First-principles data

copper nickel fluoride (CuNiF6) [R-3] | r²SCAN+U+rVV10 | crystallographic density D_x: 4.52 g cm⁻³ | energy above the convex hull of competing phases: 24 meV per atom
cobalt aluminum silicide (Co3Al3Si) [R-3m] | r²SCAN | crystallographic density D_x: 5.46 g cm⁻³ | energy above the convex hull of competing phases: 89 meV per atom | density of states at the Fermi level: 0.36 per eV per atom
intermetallic MgPdPtPb [Cmcm] | PBEsol | crystallographic density D_x: 12.21 g cm⁻³ | energy above the convex hull of competing phases: 81 meV per atom | density of states at the Fermi level: 0.34 per eV per atom
Zn6SbIO12 [R-3] | r²SCAN+rVV10 | crystallographic density D_x: 6.14 g cm⁻³ | energy above the convex hull of competing phases: -19 meV per atom | energy of cohesion: 3.80 eV atom⁻¹
manganese iron germanide (Mn3Fe7Ge6) [P-62m] | r²SCAN | crystallographic density D_x: 7.76 g cm⁻³ | energy above the convex hull of competing phases: 77 meV per atom | energy of cohesion: 4.14 eV atom⁻¹ | density of states at the Fermi level: 0.54 per eV per atom
HfGeTe [P4/nmm] | PBEsol | crystallographic density D_x: 10.12 g cm⁻³ | density of states at the Fermi level: 0.16 per eV per atom [experiment: density = 9.88 g/cm³ (tetragonal, X-ray density)]
monoclinic LaTaO4 | r²SCAN | crystallographic density D_x: 7.46 g cm⁻³ | energy above the convex hull of competing phases: 96 meV per atom | energy of cohesion: 7.30 eV atom⁻¹
Ag6BiO8(CO3) [Cc] | r²SCAN | crystallographic density D_x: 6.96 g cm⁻³ | energy above the convex hull of competing phases: 26 meV per atom | energy of cohesion: 3.57 eV atom⁻¹ | density of states at the Fermi level: 0.49 per eV per atom
MgCdP2S6 [C2] | r²SCAN+rVV10 | crystallographic density D_x: 3.05 g cm⁻³ | energy above the convex hull of competing phases: 0 meV per atom | energy of cohesion: 3.59 eV atom⁻¹
Ba9Zn8C48 [P-6m2] | r²SCAN+rVV10 | crystallographic density D_x: 3.95 g cm⁻³ | energy above the convex hull of competing phases: 66 meV per atom | energy of cohesion: 6.31 eV atom⁻¹ | density of states at the Fermi level: 0.31 per eV per atom
RuO2 [P42/mnm] | r²SCAN | crystallographic density D_x: 7.03 g cm⁻³ | energy above the convex hull of competing phases: -208 meV per atom | energy of cohesion: 5.19 eV atom⁻¹ | density of states at the Fermi level: 0.38 per eV per atom [experiment: density = 6.97 g/cm³ (rutile), cohesive energy = 5.02 eV per atom (heats of formation)]
Rb2PtTeO5 [P2_1/m] | r²SCAN | crystallographic density D_x: 5.52 g cm⁻³ | energy above the convex hull of competing phases: 52 meV per atom | energy of cohesion: 3.87 eV atom⁻¹